Calculations on WRh3 (P63/mmc, no. 194) with PET-OMat-S (machine-learned potential) yield a highest Γ-point phonon frequency of the simulation cell of 264.8 cm^-1. With r²SCAN+SOC, we obtain for LuAl2Si2 (P-3m1, no. 164) a cell volume per atom of 19.2 Å^3/atom. With r2SCAN, we obtain for Rh2ZnAl (Fm-3m, no. 225) (+2% strain along [001], no Poisson relaxation) (remark: without LO-TO splitting) a highest-frequency Γ mode without LO–TO splitting of 293 cm^-1. With PET-OMat-S (machine-learned potential), we obtain for AgCuMn2O4 (P-6m2, no. 187) (remark: not the ground state) a cell volume per atom of 12.6 Å^3/atom. Calculations on AuCd-type MoPt ([010]–[001] shear strain: +3.6%) with PBEsol+SOC yield a calculated energy gap of 0.00 eV. Calculations on CaLuSeS (R3m, no. 160) with PET-MAD-S 1.6 (machine-learned potential) yield a B_0 of 75 GPa. With HSE06+BSE, we obtain for SrCaO2 (R-3m) (-4.5% biaxial strain in the (11-20) plane, other dimensions held) a BSE refractive index at 589 nm of 2.038. Calculations on In2GaAl3Sb6 (P3m1) with SOGGA yield a cell volume per atom of 30.6 Å^3/atom. Calculations on ZnN6 (C2, no. 5) (under uniaxial strain of +3% in the [100] direction) with HSE06 yield a calculated direct band gap of 4.929 eV. Calculations on Sn3Si2C3 (Fmm2, no. 42) with PET-OMat-S (machine-learned potential) yield a softest optical mode frequency at q = 0 (negative if unstable) of -111.4 cm^-1. With r2SCAN, we obtain for CuAu-ordered Ga0.5Al0.5As an a of 4.013 Å, a unit-cell edge length c of 5.667 Å, a mass per unit volume of 4.486 g cm⁻³, a mean distance to the closest neighbouring atom of 2.455 Å and a minimum distance from Ga to any other atom of 2.459 Å. With r2SCAN, we obtain for InGa6As5Sb2 (Imm2, no. 44) (biaxial ε_∥ = -2%, (001) plane) an energy relative to the unstrained structure of 6.877 meV/atom and an average of the two in-plane principal stresses (tension taken as positive) of -2.251 GPa. Calculations on In3Al2P2As3 (R3m) with GFN1-xTB (tight binding) yield a cell volume per atom of 24.3 Å^3/atom. Calculations on Ti4B2PSe (P-6m2, no. 187) with PBEsol yield a B_0 of 159 GPa. With MACE-MPA-0 (machine-learned potential), we obtain for TiRuO3 (R-3, no. 148) (remark: doubtful: it relaxed to a cell whose proportions differ from the given one's by over 8%) an elastic stiffness coefficient c44 of 55.32 GPa, a ν_VRH of 0.414, an isotropic aggregate V_P of 6.238 km s⁻¹, a polycrystalline shear wave velocity of 2.393 km s⁻¹ and a Debye temperature derived from elastic moduli of 367.1 K. Calculations on Lu4S3O4 (Amm2, no. 38) (lattice fixed to that of Y4S3O4) with HSE06 yield a calculated direct band gap of 2.898 eV.